Calculated properties

Task: estimate the r2SCAN+U result for tetragonal MoO(PO4) (P4/n).
Answer: density 4.18 g/cm^3 and formation energy ΔEcp relative to the most competing phases -22 meV/atom
In experiments on it, the density is 4.06 g/cm³ (single crystal, directly measured density).

Task: estimate the r²SCAN result for tetragonal SrCoN (I4/mmm).
Answer: bulk modulus B 69 GPa

Task: estimate the r²SCAN result for monoclinic Rb5ZnGeBr3 (P21/m).
Answer: density 3.40 g/cm^3, formation energy ΔEcp relative to the most competing phases 14 meV/atom and crystal binding energy relative to isolated atoms 2.56 eV atom⁻¹

Q: What does r2SCAN+rVV10 give for triclinic CoRuWTe6 (P-1)?
A: The V/N is 24.4 Å3/atom.

Q: What does r2SCAN+rVV10 give for monoclinic NiCu2GeP4 (P21/c)?
A: The V/N is 14.7 Å3/atom.

Task: estimate the r2SCAN+U result for orthorhombic SrCu2O3 (Cmmm).
Answer: density 5.50 g/cm^3 and formation energy ΔEcp relative to the most competing phases 10 meV/atom

Q: What does r2SCAN+U+rVV10 give for triclinic BiTiSiO5 (P1)?
A: The magnetic moment is 0.00 μB/atom.

Task: estimate the r²SCAN result for orthorhombic LaCu5Si (Pnma).
Answer: density 7.75 g/cm^3, formation energy ΔEcp relative to the most competing phases 68 meV/atom, crystal binding energy relative to isolated atoms 4.24 eV atom⁻¹ and electronic DOS g(EF) 0.24 per eV per atom